First-principles data

ZrMg2N2 [P-3m1] was studied in DFT-PBEsol, where its B_0 equals 116 GPa. ZnMnGe [P4/nmm] was studied in hybrid DFT (HSE06) (remark: not the ground state; without LO-TO splitting), where its maximum zone-center phonon frequency (no LO-TO splitting) equals 231 cm⁻¹. In2SrI4 [C2/m] was studied in DD-r²SCANH+SOC, where its theoretical energy gap equals 3.6 eV. Within DFT (r2SCAN), PbCd2SeS2 [Cm] is found to have an ε_s of 11. GaBNAs [P-6m2] was studied in rev-vdW-DF2, where its B_0 equals 69 GPa. SrCu2SiSSe3 [P1] was studied in hybrid DFT (HSE06), where its m_e* equals 0.41 m₀. Within PET-MAD-S 1.6 (machine-learned potential), Pt3AuZn4 [P4/mmm] (remark: without LO-TO splitting) is found to have a maximum zone-center phonon frequency (no LO-TO splitting) of 219 cm⁻¹. RbGeSbI6 [P312] was studied in DFT (r2SCAN), where its E_f equals -0.8 eV atom⁻¹. Ru3MoTi4 [P4/mmm] was studied in rVV10 (remark: doubtful: it includes the strain energy of another functional's geometry), where its E_f equals -0.6 eV atom⁻¹. KBeSb [P-6m2] was studied in hybrid DFT (HSE06), where its m_e* equals 0.42 m₀. Pb3Cd2S2Te3 [R3m] was studied in DFT (LDA), where its theoretical energy gap equals 0.0 eV. Within DFT-PBEsol, Al3InN2As2 [P3m1] (-1% equibiaxial strain in (11-20)) is found to have a cell volume per atom of 17 Å3/atom. Sb3GaS4Te2 [Cm] was studied in PET-OMAD-S+D3(BJ) (machine-learned potential) (remark: doubtful: this method may have relaxed the cell to another structure than the given one), where its cell volume per atom equals 23 Å3/atom. GaInCu2 [P4/mmm] was studied in vdW-DF-cx (remark: doubtful: it includes the strain energy of another functional's geometry), where its E_f equals 0.1 eV atom⁻¹. Within PET-OMat-S (machine-learned potential), ZnInYLa [F-43m] is found to have a G_VRH of 24.04 GPa, a VRH-averaged elastic modulus E of 62.31 GPa, a stiffness matrix element C11 of 67.19 GPa, a stiffness matrix element C12 of 42.83 GPa, a stiffness matrix element C44 of 37.79 GPa and a Poisson's ratio (Hill) of 0.296. Within PET-OMAD-S (machine-learned potential), Al6CuRh [Cmmm] is found to have a G_VRH of 35.51 GPa, a VRH-averaged elastic modulus E of 95.67 GPa, a Poisson's ratio (Hill) of 0.347, a longitudinal wave speed c_L in a polycrystal of 5.710 km s⁻¹, a speed of sound (shear waves, polycrystal) of 2.765 km s⁻¹ and a Debye temperature Θ_D from the average sound velocity of 377.9 K. NiRhSi2 [P4mm] was studied in hybrid DFT (HSE06) (remark: doubtful: it includes the strain energy of another functional's geometry), where its E_f equals -0.7 eV atom⁻¹. SrBaRbO6Br [R3m] was studied in DFT-PBEsol (remark: doubtful), where its average ε_∞ equals 3.574 and its static refractive index n(0) averaged over directions equals 1.890. Within DFT (r2SCAN), Al2NiMo [Fm-3m] (+2% equibiaxial strain in (001)) (remark: doubtful) is found to have a strain energy per atom of 7.369 meV/atom. Within PBEsol+DMFT, RuMn3Y2Si4 [C222] is found to have a maximum dynamically screened moment of a d shell in the paramagnetic state of 2.591 μB and a maximum short-time (τ = 0) d-shell moment of 2.981 μB. Zn2NaRbP2 [P4mm] was studied in DD-RSH-CAM, where its theoretical energy gap equals 1.4 eV. Mo2Sn2SSe7 [P3m1] was studied in r²SCAN+SOC, where its density of states N(E) averaged over approximately E_F ± 0.4 eV equals 0.216 states/eV per atom. Within hybrid DFT (HSE06), AuPdLaCa [F-43m] is found to have a density of states N(E) averaged over approximately E_F ± 0.2 eV of 0.509 states/eV per atom, a mean Fermi speed of 6.332 10⁵ m/s, a G_VRH of 22.95 GPa, a VRH-averaged elastic modulus E of 61.39 GPa, a stiffness matrix element C11 of 96.93 GPa and a stiffness matrix element C12 of 45.85 GPa. SnSi6C7 [R3m] was studied in DFT-PBEsol, where its cell volume per atom equals 11 Å3/atom.